Simulation summary

According to r²SCAN, Al14Mg13 (space group Im-3m, No. 229) has a real part of the dielectric function at 633 nm of -42 and an imaginary part of the dielectric function at 633 nm of 17.
According to r²SCAN, CoMn2NPt (space group P4/mmm, No. 123) has a real part of the dielectric function at 633 nm of 2.8 and an imaginary part of the dielectric function at 633 nm of 23.
At the r²SCAN level, Hf7ScZr2 (space group Cmmm, No. 65) shows a real part of the dielectric function at 633 nm of -0.50 and an imaginary part of the dielectric function at 633 nm of 21.
According to r²SCAN, AlPt5Y (space group P4/mmm, No. 123) has a real part of the dielectric function at 633 nm of 6.7 and an imaginary part of the dielectric function at 633 nm of 22.
According to r²SCAN, Nb6SnSb (space group Amm2) has a real part of the dielectric function at 633 nm of 2.2 and an imaginary part of the dielectric function at 633 nm of 25.
At the r²SCAN level, Au3Ba2Zn2 (space group Cmcm, No. 63) shows a real part of the dielectric function at 633 nm of -7.0 and an imaginary part of the dielectric function at 633 nm of 11.
At the r²SCAN level, AlCuRuSc (space group Pmmm, No. 47) shows a real part of the dielectric function at 633 nm of 2.7 and an imaginary part of the dielectric function at 633 nm of 16.
At the r²SCAN level, Al2BaZn (space group R-3m, No. 166) shows a real part of the dielectric function at 633 nm of 2.0 and an imaginary part of the dielectric function at 633 nm of 21.
At the r²SCAN level, AlCu3Zr2 (space group P63/mmc, No. 194) shows a real part of the dielectric function at 633 nm of -5.8 and an imaginary part of the dielectric function at 633 nm of 20.
At the r²SCAN level, CrRu3V2 (space group Cmmm, No. 65) shows a real part of the dielectric function at 633 nm of 7.4 and an imaginary part of the dielectric function at 633 nm of 37.
At the r2SCAN+rVV10 level, BaBiIn2 (space group Cmcm, No. 63) shows a real part of the dielectric function at 633 nm of 3.8 and an imaginary part of the dielectric function at 633 nm of 15.
At the r²SCAN level, AsMnV (space group P4/nmm, No. 129) shows a real part of the dielectric function at 633 nm of 1.4 and an imaginary part of the dielectric function at 633 nm of 18.
At the r²SCAN level, Cu9In2La3 (space group Immm, No. 71) shows a real part of the dielectric function at 633 nm of -8.2 and an imaginary part of the dielectric function at 633 nm of 17.
At the r²SCAN level, AuCuTa (space group P-6m2, No. 187) shows a real part of the dielectric function at 633 nm of -0.99 and an imaginary part of the dielectric function at 633 nm of 39.
At the r²SCAN level, Mg4P6Rh7 (space group Im-3m, No. 229) shows a real part of the dielectric function at 633 nm of 9.9 and an imaginary part of the dielectric function at 633 nm of 31.
According to r²SCAN, CrVW2 (space group P4/mmm, No. 123) has a real part of the dielectric function at 633 nm of 4.2 and an imaginary part of the dielectric function at 633 nm of 25.
At the r²SCAN level, CuPdPtTa (space group I-4m2, No. 119) shows a real part of the dielectric function at 633 nm of 13 and an imaginary part of the dielectric function at 633 nm of 20.
At the r²SCAN level, PdSnSr (space group P21/c, No. 14) shows a real part of the dielectric function at 633 nm of -4.7 and an imaginary part of the dielectric function at 633 nm of 18.
At the r²SCAN level, GeLa2Ni4Sn3 (space group P-4m2, No. 115) shows a real part of the dielectric function at 633 nm of -1.6 and an imaginary part of the dielectric function at 633 nm of 14.
At the r²SCAN level, B4CuPd12 (space group Im-3, No. 204) shows a real part of the dielectric function at 633 nm of -2.5 and an imaginary part of the dielectric function at 633 nm of 21.
According to r²SCAN, AlCoHfZn (space group F-43m, No. 216) has a real part of the dielectric function at 633 nm of 7.7 and an imaginary part of the dielectric function at 633 nm of 20.
According to r2SCAN+rVV10, CsHgPo (space group Immm) has a real part of the dielectric function at 633 nm of 6.7 and an imaginary part of the dielectric function at 633 nm of 6.5.
At the r²SCAN level, MnPd2Ag (space group P4/mmm) shows a real part of the dielectric function at 633 nm of -5.6 and an imaginary part of the dielectric function at 633 nm of 26.
At the r²SCAN level, BaIrMg3 (space group Pm-3m, No. 221) shows a real part of the dielectric function at 633 nm of 9.0 and an imaginary part of the dielectric function at 633 nm of 11.
According to r²SCAN, HfMgZr2 (space group P4/mmm, No. 123) has a real part of the dielectric function at 633 nm of -5.3 and an imaginary part of the dielectric function at 633 nm of 23.
According to r2SCAN+rVV10, BaBi2Sb (space group C2/m, No. 12) has a real part of the dielectric function at 633 nm of -3.6 and an imaginary part of the dielectric function at 633 nm of 20.
At the r²SCAN level, Al2Ba3In3 (space group Cmcm, No. 63) shows a real part of the dielectric function at 633 nm of 2.9 and an imaginary part of the dielectric function at 633 nm of 24.
According to r2SCAN+rVV10, La3ScTe6Y2 (space group C2/m, No. 12) has a real part of the dielectric function at 633 nm of -0.90 and an imaginary part of the dielectric function at 633 nm of 3.6.
At the r²SCAN level, CaMgSc2Zn4 (space group R-3m, No. 166) shows a real part of the dielectric function at 633 nm of -1.0 and an imaginary part of the dielectric function at 633 nm of 15.
At the r²SCAN level, HfZr2Rh2PdAl3 (space group Amm2) shows a real part of the dielectric function at 633 nm of 3.7 and an imaginary part of the dielectric function at 633 nm of 28.
At the r²SCAN level, AlAu2Hf3 (space group Fd-3m, No. 227) shows a real part of the dielectric function at 633 nm of -2.3 and an imaginary part of the dielectric function at 633 nm of 20.
At the r²SCAN level, Mg8Pt6Sc (space group R-3, No. 148) shows a real part of the dielectric function at 633 nm of -4.2 and an imaginary part of the dielectric function at 633 nm of 13.